Computed values

## a-InGaZnO₄ (cooling rate 3 K/ps), Zn atom (bonded to 3 O; to 4 O without the defect; 1.93 Å from the defect) at an O vacancy (charge 0; the missing O was bonded to 2 Ga and 2 Zn; nearest metals Ga at 1.5 Å, Zn at 1.8 Å, Zn at 1.9 Å, Ga at 2.4 Å and Zn at 3.5 Å)
HSE06 on r2SCAN geometries results
remark: such values missed their lab check; a learned potential made the glass
nuclear quadrupole coupling constant C_Q of ⁶⁷Zn: 24.1 MHz